Calculated properties

## AgBi2O6 (space group C2/m, no. 12)
DFT-r2SCAN results
B0: 90 GPa

## Li2MgCl4 (space group Imma, no. 74)
DFT-HSE06 results
calculated minimum vertical gap between the valence and conduction bands: 6.93 eV

## KTl7U2O10 (space group P1, no. 1), N on the O site
r2SCAN, against HSE06's band edges results
donor ionization energy: 2.07 eV
dopant acceptor level above the VBM: 0.59 eV
depth ΔE of the deepest defect level from the closer of Ec and Ev: 0.59 eV

## Sr2FeAlO5 (space group Ima2)
r2SCAN+U results
E_f: -2.88 eV per atom